baddeleyite (O2Zr), pair made of a carbon dopant on an oxygen site and a vacant oxygen site (C(O)–Va(O)), charge -1, spin 1/2, on the O site with 4 Zr at a mean 2.21 Å and the O site with 3 Zr at a mean 2.09 Å, about C1 symmetry, nucleus: Zr with 6 O at 2.04 to 2.28 Å, with the most spin | r2SCAN on HSE06 geometries (remark: hardly checked against measurements for such a metal; much of the isotropic part may be the PAW potential's error; the isotropic part is numerically unsure by about 3 MHz; the orbital term is left out, and may be large; the isotropic part lacks core polarization; in a test radical the isotropic part was over 25% off the all-electron value) | ⁹¹Zr isotropic hyperfine coupling constant -96.1 MHz
the Σ9 (114)[1-10] symmetric tilt grain boundary in diamond-cubic C | r2SCAN (remark: not checked against measurements; a lower structure may exist) | interfacial energy of the grain boundary 2.494 J/m2 | GB excess volume per unit area 0.30 Å
amorphous In-Ga-Zn oxide (In:Ga:Zn = 3:1:1), Zn atom (bonded to 4 O; to 5 O without the defect; 2.56 Å from the defect) at an O vacancy holding one H (charge -1; as H on metal; the missing O was bonded to 2 In and 2 Zn; nearest metals Zn at 2.0 Å, In at 2.3 Å, In at 2.4 Å, Ga at 2.5 Å and Zn at 2.6 Å) | HSE06 on r2SCAN geometries (remark: such values missed their lab check; a learned potential made the glass; it may ionize in a larger cell; metals trap two of the electrons, and in HSE06 such forms are almost never as stable as charge +1) | QCC C_Q for Zn-67 15.6 MHz
bare RuAl(110), intact adsorbed RuO4, coverage 1.00 per nm² | r2SCAN on r2SCAN+rVV10 geometries (remark: partly dissociated, with a bond stretched by over 18%; at best metastable, as a reacted form is lower) | post-adsorption work function φ 4.97 eV
amorphous InGaZnO4 of low density (5.24 g/cm³), H atom (of a hydroxyl; nearest O at 1.005 and 1.59 Å; its O has Zn at 1.91 Å (which has 4 O), Zn at 2.03 Å (4 O)) at interstitial H (charge -1; as a hydroxyl; nearest metals Zn at 2.4 Å, Zn at 2.4 Å, Ga at 2.6 Å, In at 2.9 Å and In at 3.5 Å) | r2SCAN (remark: such values missed their lab check, which had only other elements; a learned potential made the glass; it may ionize in a larger cell; metals trap two of the electrons, and in HSE06 such forms are almost never as stable as charge +1) | C_Q (e²qQ/h) of ²H 0.184 MHz | electric field gradient asymmetry parameter 0.07
Ta4N3 (I4/mmm), W migration by the interstitial mechanism, an ordered alloy | RPBE on r2SCAN geometries (remark: not checked against measurements) | migration barrier within the (001) plane 2.24 eV | migration barrier in all three dimensions 2.46 eV | formation energy of the highest transition state for W migration, referenced to bulk W 10.97 eV
gaseous SnCpMe3, name: (cyclopentadienyl)trimethyltin | ωB97M-V//ωB97X-D3(BJ) | E(cation, optimized) − E(cation, neutral geometry) -0.48 eV
titanium silicide (TiSi2) (Cmcm, #63), O bound to the Ti vacancy, O in 3-fold Si coordination | r2SCAN | d_min(O-Si) 1.76 Å | distance from O to the nearest ideal Ti lattice site (vacant) 1.38 Å
dried a-SiO2 with strained, exposed Si atoms and 1.4 free OH groups per nm², Cl atom (bonded to Mo; Cl-Mo 2.30 Å; one of 2 alike) of intact adsorbed MoOCl4, 0.69 nm⁻² coverage | r2SCAN on r2SCAN+rVV10 geometries (remark: one small patch, and a learned potential made the glass; the surface is metastable, as it has a lower form; at best metastable, as a reacted form is lower; less sure, as electrons probably drifted into a level that the hole pulls down) | Bader charge of Cl with the core hole (hole charge included) 0.11 e | Bader electron gain ΔN of the adsorbate in response to core ionization (overestimates the transferred charge) 0.18
hafnium zirconium oxide (HfZrO4) (Pc, #7), platinum dopant on a hafnium site (Pt(Hf)), net magnetization 1 μB (q = -1), 0 μB (q = -2), metastable geometry for q = -1 | DD-r2SCAN (remark: the host also self-traps holes; such barriers missed their lab check, and real ones can be far lower) | Marcus barrier for hole capture in charge state -2 0.31 eV
entrance-channel complex of the gas-phase Co(CH2CHCH2)(CO)3 + Zn(C2H5)2 → Co(C2H5)(CO)3 + Zn(CH2CHCH2)(C2H5) exchange reaction, 2S+1 = 1 | PW6B95-D3(BJ)//ωB97X-D3(BJ) (remark: not checked against measurements) | H_rel (298 K, separated reactants as zero) 20.7 kJ mol⁻¹
clean (110) surface of molybdenum, reaction Mo(C6H6)2 → C12H11Mo* + H* (by C-H scission) at a full inhibitor layer of acetic acid (bound by AcOH → C2H3O* + O* + ½ H2; 3.9 per nm²), less one molecule per cell,, surface cell area 1.54 nm², p = 10 Pa | transition-state theory on rev-vdW-DF2//r2SCAN+rVV10 (remark: not checked against measurements; a spectator ligand has slipped on or left its metal; a structure isn't fully relaxed; an unconfirmed saddle; assumes that the H is carried off; the inhibitors move aside, over an unknown barrier; with estimated vibrations) | log10(r_net / s⁻¹) per site at 150 °C, competing reactions neglected 4.2 | log10(r_net / s⁻¹) per site at 250 °C, competing reactions neglected 4.2 | log10(r_net / s⁻¹) per site at 350 °C, competing reactions neglected 4.1
CSi (P63mc, #186), aluminum substituting for carbon at a double Shockley-type stacking fault on (0001), (6,2) in Zhdanov notation,, polytype 4H, Zhdanov numbers along the outward normal of the Si face, net charge -1 | r2SCAN (VASP) (remark: not checked against measurements; uncertain by about 0.01 eV from the potential step across the fault) | energy change on moving the guest from a bulk cubic site on its lower-energy side of the polar fault to the site nearest the fault plane (negative if bound) 0.081 eV | energy change on moving the guest from a bulk cubic site on its lower-energy side of the polar fault to the lowest-energy site near the fault (negative if bound) 0.034 eV
amorphous HfO2 capacitor with Ti3AlC(001) electrodes, model's only O atom bonded to four Hf and one Ti in the amorphous HfO2 in a stack | PBEsol on r2SCAN geometries (remark: atoms' shifts narrowly missed their lab check; one small model of the interface; the stack's own moments are left out; the shift's zero is unsure by a few tenths of an eV) | initial-state O 1s binding-energy shift (relative to the mean line 3 to 5.5 Å from the metal in the amorphous HfO2) 1.09 eV
the gas-phase dissociative electron attachment e⁻ + nHexNH2 → CH3CH2CH2CH2CH2CH2NH + H⁻, parent molecule: hexylamine | ωB97M-V//ωB97X-D3(BJ) (remark: not checked against measurements) | thermochemical threshold Eth(0 K) 3.44 eV
AlH2F* dissociation to AlHF* + H* on the IrAl(110) surface exposing both Al and Ir | rev-vdW-DF2 (remark: this method missed its lab check; a bond is so stretched that an adsorbate may be little more than its pieces) | intrinsic activation energy of the surface step, from the adsorbed reactant 0.11 eV
SiHCH3 on the Si-terminated (111) surface of CoSi2 | r2SCAN+rVV10//rev-vdW-DF2 (remark: the same calculation in rev-vdW-DF2 missed its lab check) | formation energy taking CH4(g), SiH4(g) and H2(g) as reference states -0.84 eV
bare β-Ga2O3(010), reaction Ga(Me2amd)2* + H(Me2amd)(g) → Ga(Me2amd)3* + H* (on O) (Me2amd = N,N'-dimethylacetamidinate) at a top Ga atom (originally bonded to 3 O), 1.37 nm² cell | RPBE//r2SCAN+rVV10 (remark: not checked against measurements; a state may be metastable; crowded by its periodic images; the surface is metastable, as it has a lower form) | reaction energy for uptake of the ligand 0.62 eV
the Al-terminated θ-CuAl2(110) / 7 atomic planes of N-terminated rock-salt TiN(111) / Al-terminated θ-CuAl2(110) junction, listed from the bottom up, matched at 7:19:7 surface cells, strained by up to 1.8%, each crystal's close-packed rows turned from the last one's by 10° then 10° | PBEsol + Landauer transport (remark: the same calculation in r2SCAN missed its lab check on sharp joins of pure metals; an idealized interface; may not be converged; a layer is distorted or partly rebuilt; a lower structure may exist) | AR 5.53 fΩ m² | average probability of electron reflection 83.7 % | area-normalized Landauer conductance 0.1514 ×10¹⁵ S/m²
Si(100)-(2×1) with 0.5 ML NH2 and 0.5 ML H (one of each on every dimer, NH2 all on one side of the row), band of the wag of NH2 bonded to Si (mixed with the Si-N stretch of NH2 bonded to Si; 2 modes per cell) at the reacting site after the step N-H* + HfCl4 → N-HfCl3* + HCl, cell covering 1.2 square nanometres | rev-vdW-DF2 (remark: the product may have lower forms) | intensity-weighted band centre (harmonic) 483 cm⁻¹
Gd-substituted wurtzite AlN (33.3% cation-site substitution), (0001) film, biaxial strain ε = +3%, one quasi-random cation arrangement in an Al32Gd16N48 cell | LDA (remark: not checked against measurements) | basal-plane static dielectric constant at fixed strain 11.80 | static dielectric tensor component ε33 at fixed strain 15.74
β-phase Si3N4(0001) covered by 6.0 OH and 6.0 NH per nm², reaction O-H* + HfCl4 → O-HfCl3* + HCl at a full inhibitor layer of (dimethylamino)trimethylsilane (bound by SiMe3(NMe2) + H* → SiC3H9* + C2H7N; 2.0 per nm²), less one molecule per cell,, cell footprint 1.50 nm² | HSE06-D3(BJ)//r2SCAN+rVV10 (remark: not checked against measurements; from a constrained structure, not a true saddle; the slab has a lower form) | apparent activation energy relative to the separated reactants -0.46 eV | transition-state energy relative to the adsorbed state 1.54 eV | ETS(inhibited) − ETS(uninhibited), each at its best site -0.48 eV
interfacial oxygen interstitial in coincidence-matched NiAl(110)/Ru(0001), 0.93 nm² of interface per solute atom, supercell with 8:15 surface cells, rotation angle 30°, in-plane strains in Ru of -0.2% and -2.2% | r2SCAN (remark: not checked against measurements; an idealized interface, with no sites tried inside the Ru; the conductor would break within itself first) | interstitial-solute segregation energy to the NiAl fracture surface from bulk NiAl (negative for favorable segregation) -2.66 eV
the gas-phase ion-pair formation e⁻ + MnCl(CO)4 → Mn(CO)4⁺ + Cl⁻ + e⁻ | r2SCAN-D4//ωB97X-D3(BJ) (remark: not checked against measurements; a ground state's spin is unsure) | thermochemical threshold Eth(0 K) 8.15 eV
molybdenum phosphide (MoP) (P-6m2, #187), freestanding (0001) thin film (t = 3.02 nm), 19 atomic layers, P-terminated on both sides, T = 300 K, transport along [11-20], projected onto atomic spheres | r2SCAN | percentage of ballistic conductance due to states more than 75% localized within 5 Å of the surface 22 %
fluorine substituting for oxygen in amorphous indium gallium zinc oxide (In:Ga:Zn = 3:2:1), site: O, original bond lengths: O–Ga 1.88 and 1.89 Å, O–In 2.25 and 2.29 Å | HISS (remark: a learned potential made the glass; not checked against measurements; one site in one model) | reaction energy for filling the oxygen vacancy with ½F2 (charge state 0 → +1, Fermi level at the CBM, negative if favorable) -4.31 eV | reaction energy for filling the oxygen vacancy with ½F2 (charge state +2 → +1, Fermi level at the CBM, negative if favorable) -5.51 eV
Si27C18O45H54 model of organosilicate glass (SiCOH) with a methyl-to-silicon ratio of 2:3, reaction Si-O + H2O → Si-OH + H-O of one molecule with one Si-O bond, mean value for 3 representative bonds | r2SCAN+rVV10 (remark: this method missed its lab check on reaction energies; the glass is a bond-switching model) | energy of reaction from the separated gas molecule and glass, negative when energetically favored 0.01 eV
gas-phase reaction AlMeCl2(OH2) → AlMeCl2 + H2O | CCSD(T)//PBE0-D3(BJ) | bond dissociation enthalpy (BDE) at 298 K 96.4 kJ mol⁻¹
polar orthorhombic (Pca21) Hf0.5Zr0.5O2 with N on 1.56% of the anion sites and F on 1.56% of the anion sites, relaxed lattice parameters and positions (zero stress), one Hf16Zr16O62NF SQS, no configurational averaging | LDA (remark: not checked against measurements) | bulk modulus (Voigt–Reuss–Hill average) 233 GPa | shear modulus (Voigt–Reuss–Hill average) 114 GPa
grain-boundary P in fcc Ir, S11 (113)[1-10] symmetric tilt boundary, optimal segregation site, A = 0.86 nm² per solute atom | r2SCAN | distance from the P solute to the nearest Ir atom 2.38 Å | Bader charge on the P solute atom 0.17 e | Voronoi cell volume of the P solute 13.9 Å³
clean (110) InP, reaction AsH2C(CH3)3(g) → AsHC(CH3)3* + H* (dissociative adsorption; AsHC(CH3)3 goes to the In atom and H to the P atom) at two bonded surface atoms (bare In and bare P), calculated in a cell of 1.47 square nanometers | r2SCAN+rVV10 | change in outward dipole moment per cell from the initial surface to the transition state 0.41 e Å | change in the cell's outward dipole (with the products adsorbed, from the surface before the step) 0.15 e Å
amorphous In-Ga-Zn oxide (In:Ga:Zn = 4:2:3), Ga atom (bonded to 4 O at 1.82 to 1.90 Å), defect-free, quenched sample 4 | r2SCAN with semicore states (remark: such values missed their lab check; a learned potential made the glass) | ⁷¹Ga QCC (C_Q) 18.6 MHz